formula & symmetry & case & theory & remark & surface energy [J/m²] & experiment \\
\hline
trigonal AlInNSb & P3m1, No. 156 & (11-20)-oriented surface, 9.7 Å thick layer & r²SCAN & - & 0.2 & - \\
WC-type NbN & P-6m2 & (11-20) surface, 7.3 Å film & PW91 & doubtful: it includes the strain energy of another functional's geometry & 3.0 & - \\
tetragonal barium peroxide & I4/mmm, No. 139 & (001)-oriented surface, 3.5 Å thick layer & GGA-PBE & - & 0.2 & - \\
scheelite-type ZnCaF4 & - & (001)-oriented surface, 8.2 Å thick layer & LDA & - & 0.9 & - \\
tetragonal SnMg2SiN4 & I-4, No. 82 & (100)-oriented surface, 9.5 Å thick layer & GGA-PBE & - & 2.8 & - \\
B2 cesium bromide & - & (110)-oriented surface, 9.0 Å thick layer & WC & doubtful: it includes the strain energy of another functional's geometry & 0.1 & - \\
rock-salt terbium nitride & - & (001)-oriented surface, 4.9 Å thick layer & WC & doubtful: it includes the strain energy of another functional's geometry & 1.3 & - \\
ThRu2Ge2 & I4/mmm & (100) surface, 4.2 Å film & r²SCAN & - & 1.8 & - \\
trigonal AlInN2 & P3m1, No. 156 & (11-20)-oriented surface, 5.0 Å thick layer & GGA-PBEsol & - & 1.7 & - \\
Na2ZnSnO4 & C2/m & (010) surface, 6.3 Å film & SevenNet-0 (machine-learned potential) & - & 1.1 & - \\
orthorhombic NbVN2 & Cmc2_1, No. 36 & (110)-oriented surface, 3.9 Å thick layer & PET-OMat-S (machine-learned potential) & - & 2.5 & - \\
hexagonal TiZrN2 & P-6m2, No. 187 & (11-20)-oriented surface, 9.2 Å thick layer & GGA-PBEsol & - & 2.9 & - \\
rhombohedral Al2PSb & R3m, No. 160 & (11-20)-oriented surface, 18.5 Å thick layer & GGA-PBE & doubtful: it includes the strain energy of another functional's geometry & 0.5 & - \\
scheelite-type BaWO4 & I41/a & (001) surface, 9.7 Å film & GGA-PBE & - & 0.3 & - \\
tetragonal Al3InAs4 & I4/mmm, No. 139 & (100)-oriented surface, 13.4 Å thick layer & GGA-PBEsol & - & 0.5 & - \\
marcasite iron ditelluride & Pnnm, No. 58 & (010)-oriented surface, 12.3 Å thick layer & GGA-PBEsol & doubtful & 1.1 & - \\
monoclinic niobium diarsenide (NbAs2) & C2/m, No. 12 & (110)-oriented surface, 6.2 Å thick layer & GGA-PBEsol & - & 1.5 & - \\
rhombohedral molybdenum diboride & - & (11-20)-oriented surface, 6.0 Å thick layer & GGA-PBEsol & doubtful: it includes the strain energy of another functional's geometry & 3.5 & - \\
hexagonal CoRh & P-6m2, No. 187 & (11-20)-oriented surface, 6.6 Å thick layer & MACE-MPA-0 (machine-learned potential) & - & 2.3 & - \\
cubic tantalum (Ta) & Im-3m, No. 229 & (110)-oriented surface, 16.4 Å thick layer & MACE-MPA-0 (machine-learned potential) & - & 2.2 & Ta (bcc, Im-3m): mean surface energy 2.8 J/m² \\
tetragonal silver sulfide (Ag2S) & P4_32_12, No. 96 & (100)-oriented surface, 4.5 Å thick layer & r²SCAN & - & 0.4 & - \\
tetragonal MnNbN & I4_1md, No. 109 & (110)-oriented surface, 4.5 Å thick layer & GGA-PBE & - & 1.9 & - \\
trigonal ZnHgSSe & P3m1, No. 156 & (11-20)-oriented surface, 6.1 Å thick layer & MACE-MPA-0 (machine-learned potential) & - & 0.2 & - \\
monoclinic GeSiO4 & P2_1/c, No. 14 & (001)-oriented surface, 7.1 Å thick layer & vdW-DF-cx & doubtful: it includes the strain energy of another functional's geometry & 2.0 & - \\
monoclinic CaBa2B2O6 & C2/m, No. 12 & (100)-oriented surface, 12.6 Å thick layer & MACE-MPA-0 (machine-learned potential) & - & 0.9 & - \\
CoNiSi4 & P4/mmm & (101) surface, 6.2 Å film & SevenNet-0 (machine-learned potential) & - & 0.9 & - \\
orthorhombic Pt2Mo & Immm, No. 71 & (001)-oriented surface, 8.3 Å thick layer & optB88-vdW & doubtful: it includes the strain energy of another functional's geometry & 2.5 & - \\
cubic AlCuCo & F-43m, No. 216 & (110)-oriented surface, 9.8 Å thick layer & r²SCAN & doubtful: it includes the strain energy of another functional's geometry & 0.3 & - \\
tetragonal ZnMg4O5 & I4/mmm, No. 139 & (110)-oriented surface, 4.2 Å thick layer & GGA-PBEsol & - & 1.0 & - \\
tetragonal SnSiO4 & P-42_1m, No. 113 & (001)-oriented surface, 11.9 Å thick layer & GGA-PBE & - & 2.3 & - \\
rhombohedral aluminum sulfide (Al2S3) & R-3c, No. 167 & (0001)-oriented surface, 8.2 Å thick layer & r²SCAN & doubtful: it includes the strain energy of another functional's geometry & 0.1 & - \\
rhombohedral GdRbSe2 & R-3m, No. 166 & (11-20)-oriented surface, 8.4 Å thick layer & GGA-PBEsol & - & 0.6 & - \\